amorphous SiOCN (hydrogen content 11 at.%, cell composition Si$_{40}$O$_{40}$N$_{18}$C$_{10}$H$_{14}$), reaction Si-C + HCl → Si-Cl + H-C of one molecule with one Si-C bond, at a 2.02 Å scissile bond chosen as representative, where the attacked silicon has 2 O and 2 C ligands and the leaving carbon binds 4 Si, its other bonds at 100°, 110° and 122° to this one; PBE0-D3(BJ) on r2SCAN+rVV10 geometries (remark: the glass is a bond-switching model; the highest of 2 saddles); calculated gap of the cell at Γ (at the transition state) 4.66 eV
Ti-substituted HfO$_{2}$ (monoclinic, P21/c) with a Ti cation fraction of 6.25%, polar-phase (001) in-plane lattice, ε$_{∥}$ = +1%, this phase in its lowest-energy epitaxial orientation, single quasirandom Hf$_{30}$Ti$_{2}$O$_{64}$ supercell; DFT-LDA (remark: not checked against measurements); energy relative to the polar Pca21 film -52.2 meV per formula unit
amorphous In-Ga-O with In:Ga = 1:5, In atom (neighbours O at 2.06, 2.08, 2.15, 2.18 and 2.23 Å; nearest metal Ga at 3.06 Å; 2.29 Å from the defect) at an O vacancy (charge +2; the missing O was bonded to 1 In and 2 Ga; nearest metals Ga at 2.1 Å, In at 2.3 Å, Ga at 3.1 Å, Ga at 3.5 Å and In at 3.6 Å); HSE06 on r2SCAN geometries (remark: such values missed their lab check, which had only other elements; a learned potential made the glass); quadrupole coupling C_Q of ¹¹⁵In 203 MHz; field-gradient asymmetry η 0.66
gas-phase dissociative electron attachment e⁻ + GeMe3(iPr) → GeMe3 + iPr⁻; CCSD(T)//ωB97X-D3(BJ) (remark: not checked against measurements); thermochemical threshold energy at 0 K 3.48 eV
Cu$_{3}$Al [Pmmn, orthorhombic], unsupported (100) film with a thickness of 1.26 nm, made, 6 atomic planes, setting with b longer than a, at 300 K, conduction along [001]; RPBE on rescaled r2SCAN geometries (remark: not checked against measurements); ballistic conductance per width (Fermi level shifted by -0.2 eV) 12.7 G₀/nm; ballistic conductance per width (Fermi level shifted by -0.1 eV) 12.9 G₀/nm; ballistic conductance per width (Fermi level shifted by +0.1 eV) 13.7 G₀/nm; ballistic conductance per width (Fermi level shifted by +0.2 eV) 13.8 G₀/nm
clean Si$_{0.5}$Ge$_{0.5}$(100)-p(2×2) with buckled dimers, surface Si atom (bonded to 2 Si and Ge, and to N of the adsorbate; 0.6 Å below the adsorbate-free surface's top heavy atom) beside intact adsorbed HNMe2, θ = 0.82 nm⁻²; r2SCAN+rVV10 (remark: one random arrangement of the alloy); shortest bond length Si-Si 2.36 Å; longest bond length Si-Si 2.37 Å; bond length Si-Ge 2.50 Å; bond length Si-N (to the adsorbate) 1.95 Å
TiN(001)/a-ZrO$_{2}$/TiN(001) MIM structure with 5.2 added oxygen atoms per nm², O atom (bonded to 3 Zr at 2.14 to 2.18 Å; 2.4 Å from the defect's centre; 3.9 Å into the amorphous ZrO2 from the electrode's outer plane) at an O vacancy (1.9 Å into the amorphous ZrO2 from the electrode's outer plane) in a stack; LAK ΔSCF on r2SCAN geometries (remark: atoms' shifts narrowly missed their lab check; one small model of the interface; a lower structure may be missing; the shift's zero is unsure by a few tenths of an eV); core-level O 1s binding-energy shift (relative to the mean line 3 to 5.5 Å from the metal in the amorphous ZrO2 without the defect) 0.03 eV
α-quartz GeO2 [P3121], interstitial Br, in the lowest form on its migration path; HSE06 hybrid DFT (remark: a rival form or path lies close; not checked against measurements); relaxation volume (charge -1, Fermi level at the valence band top) 41.0 Å³; relaxation volume (charge -1, Fermi level at the conduction band bottom) 32.1 Å³
hydroxylated MgO(111) substrate with 13.1 × 10¹⁴ bridging OH groups/cm², Hf atom (bonded to 4 N, and to O of the surface) of intact adsorbed Hf(NMe2)4, θ = 1.09 nm⁻²; r2SCAN+rVV10; shortest bond length Hf-N 2.07 Å; longest bond length Hf-N 2.10 Å; bond length Hf-O (to the surface) 2.37 Å; height above the adsorbate-free surface's top heavy atom 2.8 Å
titanium monocarbide [Fm$\bar{3}$m, cubic], phosphorus trapped by the carbon vacancy, P coordinated by 6 Ti, vacancy formation energy included, P referenced to P2 gas and removed C to elemental C; RPBE on rescaled r2SCAN geometries (remark: not checked against measurements); solution energy (without zero-point energy) 0.35 eV; solution energy (with zero-point energy from r2SCAN) 0.41 eV
amorphous In-Zn oxide (In:Zn = 1:2), Zn atom (bonded to 4 O; 3.47 Å from the defect) at an O vacancy with one H 2.4 Å away (charge -1; as H on metal; the missing O was bonded to 2 In and 2 Zn; the metals nearest to the vacant site are In at 1.8 Å, Zn at 2.2 Å, In at 2.4 Å, Zn at 2.4 Å and Zn at 3.5 Å); LAK on r2SCAN geometries (remark: such values missed their lab check; a learned potential made the glass; it may ionize in a larger cell; metals trap two of the electrons, and in HSE06 such forms are almost never as stable as charge +1); quadrupole coupling C_Q of ⁶⁷Zn -22.6 MHz
zinc blende Al0.75Sc0.25N with Zn on 8.33% of the cation sites and Hf on 8.33% of the cation sites, stress-free, one quasi-random Al28Sc12Hf4Zn4N48 cell; r2SCAN+rVV10; effective coordination number of Al 4.0; mean bond length of Al 1.911 Å; effective coordination number of Sc 3.9; mean bond length of Sc 2.069 Å; effective coordination number of Zn 3.9; mean bond length of Zn 2.043 Å
lanthanum and chlorine co-doped monoclinic ZrO$_{2}$ (P21/c) with cation-site and anion-site dopant fractions of 6.25% and 3.12% respectively, fully relaxed Zr$_{30}$La$_{2}$O$_{62}$Cl$_{2}$ supercell, one special quasi-random structure; r2SCAN meta-GGA; mean static permittivity (at fixed strain) 21.7; lowest principal static permittivity (at fixed strain) 18.3; middle principal static permittivity (at fixed strain) 22.9; highest principal static permittivity (at fixed strain) 23.9
a shorted capacitor of wurtzite AlN (0001) between Pt(111) electrodes, 8 cation planes thick, fcc Pt strained to fit the film, single domain, with 1/3 O added for each outermost cation at its top interface, polarized away from the top interface, planes counted from the interface that the polarization points away from; r2SCAN+rVV10 (remark: not checked against measurements; an electrode reconstructed; an interface reacted); out-of-plane polar cation-anion offset in cation plane 1 1.67 Å; out-of-plane polar cation-anion offset in cation plane 2 0.59 Å; out-of-plane polar cation-anion offset in cation plane 3 0.59 Å; out-of-plane polar cation-anion offset in cation plane 4 0.59 Å; out-of-plane polar cation-anion offset in cation plane 5 0.59 Å; out-of-plane polar cation-anion offset in cation plane 6 0.59 Å
niobium monophosphide [I4$_{1}$md, tetragonal], unsupported (100) film with a thickness of 0.67 nm, made, 4 layers of atoms, upper face decorated with ordered fluorine adatoms at an areal density of 2.6 nm⁻²; r2SCAN meta-GGA; height of F above the film's highest atom 1.08 Å; shortest distance from adsorbed F to Nb 2.27 Å
zirconium monosilicide [Cmcm, orthorhombic], vacancy–C defect pair ($\mathrm{V_{Zr}}$–$\mathrm{C_{i}}$); PBEsol + defect scattering theory (remark: not checked against measurements); residual resistivity in the dilute limit (averaged over directions) 78.5 μΩ cm per at.%
the gas-phase protolysis SiBr2(NH2)2 + NH3 → SiBr(NH2)3 + HBr; ωB97M-V//ωB97X-D3(BJ); reaction enthalpy at 298 K 23.9 kJ/mol; Gibbs energy of reaction at 100 °C and 1 bar 24.6 kJ/mol; Gibbs energy of reaction at 200 °C and 1 bar 24.5 kJ/mol; Gibbs energy of reaction at 300 °C and 1 bar 24.2 kJ/mol; Gibbs energy of reaction at 400 °C and 1 bar 23.7 kJ/mol
Nb dissolved interstitially in amorphous silicon nitride SiN:H with 20% H, midgap Fermi level; r2SCAN+rVV10 on r2SCAN geometries (remark: not checked against measurements; the glass is a bond-switching model; no lower charge was tried); most stable charge state 0.00 e
α-cristobalite SiO2(101) with 4.9 single silanols per nm², band of the Si-O stretch of OH bonded to Si (mixed with the bend of OH bonded to Si; motion of the slab's own bonds; the lower in wavenumber of 2 such; 2 modes per cell) at the reacting site before the step O-SiMe3* + SiH2(NEt2)2 → O-SiH2(NEt2)* + SiMe3(NEt2) (earlier: SiMe3(NMe2) binds at O-H and loses NMe2 as HNMe2), 1.6 nm² cell; GGA-PBEsol (remark: not checked against measurements; rough, from few k-points); infrared intensity (per cell, summed over both in-plane directions) 300 km/mol
amorphous In-Zn-O with In:Zn = 2:1, O atom (of a hydroxyl; neighbours Zn at 2.11 Å (which has 4 O), In at 2.35 Å (6 O), In at 2.44 Å (6 O); H at 0.972 Å; 0.97 Å from the defect) at interstitial H (charge +1; as a hydroxyl; nearest metals Zn at 2.4 Å, In at 2.8 Å, In at 2.8 Å, In at 2.9 Å and In at 3.2 Å); r2SCAN with a full core hole (remark: such values missed their lab check; a learned potential made the glass); shift of the onset of the O K-edge absorption (relative to the same atom without the defect) 1.90 eV; shift of the centroid of the O K-edge absorption (relative to the same atom without the defect) 0.88 eV
P segregant at the Σ11 (113)[1$\bar{1}$0] STGB in fcc Ag, energetically preferred interstitial position, 0.70 nm² of boundary area per solute atom; r2SCAN meta-GGA (remark: this method missed its lab check); segregation energy from a substitutional site in bulk Ag (negative if bound) 0.21 eV
reactant complex of the gas-phase ligand exchange Ni(acac)2 + SiH2I2 → Ni(acac)I + SiH2IOC(CH3)(CHC(CH3)(O)), triplet; acac: acetylacetonate; ωB97M-V//ωB97X-D3(BJ) (ωB97X-V for some structures) (remark: not checked against measurements; a ground state's spin is unsure); enthalpy at 298 K relative to the separated reactants -37.2 kJ/mol
Ru(PF$_{3}$)$_{4}$* on I-precovered Ru(0001), 2.5 I nm⁻², simulation cell of 1.59 nm² in the surface plane; rev-vdW-DF2 (remark: an adsorbed state may be short-lived; the layer has a lower arrangement that the search missed; the search may have missed a lower arrangement of the layer); net Bader charge on the adsorbate -0.71 e; work function change on adsorption 0.45 eV; highest harmonic wavenumber of the adsorbate 851 cm-1
bare TiN(100), C atom (in C2H5; bonded to 2 H and C, and to Ti of the surface; one of 2 alike) of the adsorbed product of the step ZnEt* → Zn* + Et* (earlier: ZnEt2 dissociates at its bond to Et), coverage 0.86 per nm²; RPBE ΔSCF on r2SCAN+rVV10 geometries (remark: not checked against measurements; the product may have lower forms); core-level C 1s binding-energy shift (relative to C bonded to 3 H and C in gaseous ZnEt2, after adding the adsorbate-free surface's work function) -4.41 eV